Calculated properties

vacancy-ordered double perovskite Cs2SnBr6(111) slab, film 12.5 angstroms in thickness by PBE0@PBE => valence band maximum below the vacuum level 7.52 eV